KTiVBr6 (C2/c) by HSE => theoretical smallest valence-to-conduction band separation at the same k-point 2.21 eV
orthorhombic CdC10N2H8I2 (Cmmm, No. 65) by r2SCAN+rVV10 => carbon 2p occupation number per atom 2.6, occupied C 2p band centre relative to the VBM -5.34 eV, iodine 5p occupation number per atom 5.6, occupied I 5p band centre relative to the VBM -1.17 eV